YSc<sub>3</sub>S<sub>8</sub> [P1] by vdW-DF-C09 -> calculated direct band gap 1.637 eV